First-principles data

## AgPd4Sr in #216
HSE06 hybrid DFT results
density of states within about 0.4 eV of the Fermi level: 0.461 states/eV per atom

## ordered Sn0.5Ge0.5SSe in #11, 2D sheet, 1 monolayer
r2SCAN+rVV10 results
cleavage energy: 0.28 J/m2

## Cr3Si-type PtV3
GGA-PBEsol results
Poisson's ratio (Hill average): 0.307
longitudinal speed of sound in a polycrystal: 5.958 km/s
transverse speed of sound in a polycrystal: 3.142 km/s
elastic Debye temperature: 439.9 K

## SbAsTe3 in #12, 2D sheet, 1 monolayer
r2SCAN+D4 results
remark: doubtful: it includes the strain energy of another functional's geometry
formation energy: 0.04 eV/atom

## Al4NiPt2Ru in #139, Ag incorporated on the Ni sublattice (Ag_Ni), 1 out of 4
HSEsol results
density of states within about 0.4 eV of the Fermi level: 0.241 states/eV per atom

## CdCu2GeTe4 in #121, Ti incorporated on the Cd sublattice (Ti_Cd), 1 out of 5
PET-OMat-S (machine-learned potential) results
substitution energy: 0.22 eV

## Ir2Ba in #212
r2SCAN meta-GGA results
formation energy: -0.36 eV/atom

## SnAu2Mg4 in #166, neutral Mg monovacancy (V_Mg) (11-fold site), cell size N_atoms = 28
r2SCAN meta-GGA results
mean outward shift of the defect site's first shell of neighbours: -0.142 Å
largest shift of a host atom: 1.147 Å

## IrV2C, (11-20)-oriented slab, thickness: approx. 7 Å, indexing: ordered cell, substitution: Co for outermost Ir
GGA-PBEsol results
calculated band gap: 0.00 eV

## MgSrGe in #62, P incorporated on the Ge sublattice (P_Ge), 1 out of 8
GGA-PBEsol results
remark: doubtful
net spin moment of the cell: 0.316 μB
largest spin moment on one atom: 0.014 μB

## SrGeN2 in P21/c, (001) surface, 10.5 Å film
r2SCAN+SOC results
remark: doubtful: it includes the strain energy of another functional's geometry
surface energy: 1.28 J/m2

## NbRbCl6 in #166, (11-20) surface plane, film thickness 14.4 Å
GGA-PBEsol results
surface energy: 0.03 J/m2

## Hf3Ir2PdZnIn2 in Amm2
GGA-PBEsol results
formation energy: -0.66 eV/atom

## 15R-silicon carbide, S incorporated on the C sublattice (S_C) (site 2 of 5), 1 out of 35
GGA-PBEsol results
calculated widest gap near the Fermi level: 1.870 eV
calculated gap between filled and empty levels: 0.000 eV
measured: undoped SiC (15R, R3m): band gap = 2.9 eV (300 K)

## ordered PbSnSe1.5Te0.5 in #47
MS2 results
calculated gap between filled and empty levels: 0.000 eV

## chalcopyrite cadmium germanium phosphide in #122, Ti incorporated on the Cd sublattice (Ti_Cd), 1 out of 8
HSE06 hybrid DFT results
substitution energy: -0.54 eV

## AlGa2N3 in #6, Hg incorporated on the Al sublattice (Hg_Al) (site 2 of 2), 1 out of 8
MACE-MPA-0 (machine-learned potential) results
substitution energy: 6.40 eV

## Nb5MoC3N3 in P3m1, neutral N vacancy (site 3 of 3), 48-atom cell
mBEEF results
density of states within about 0.4 eV of the Fermi level: 0.370 states/eV per atom

## Al4NiIr2Ru in #99, neutral antisite Ru on the Ir sublattice (Ru_Ir) (14-fold site), 32-atom host supercell, chemical potentials taken from the elemental phases
PET-OMat-S (machine-learned potential) results
formation energy: 0.21 eV

## CsCdAs in P4/nmm, (100) surface, 13.8 Å film
DFT-LDA results
remark: doubtful: it includes the strain energy of another functional's geometry
surface energy: 0.44 J/m2

## Co5Ba2Ge4 in #12
GAM results
magnetic moment: 0.21 μB/atom

## Zr3Hf4C7 in #160, neutral Hf monovacancy (V_Hf) (site 2 of 4), 42-atom host supercell, chemical potentials taken from the elemental phases
GGA-PBEsol results
formation energy: 9.80 eV

## CrRh in Cmmm
DFT-LDA results
density of states within about 0.2 eV of the Fermi level: 1.057 states/eV per atom
mean Fermi velocity: 2.722 10⁵ m/s

## cubic barium disilicide, Zr incorporated on the Ba sublattice (Zr_Ba), 1 out of 8
GGA-PBEsol results
calculated gap between filled and empty levels: 0.000 eV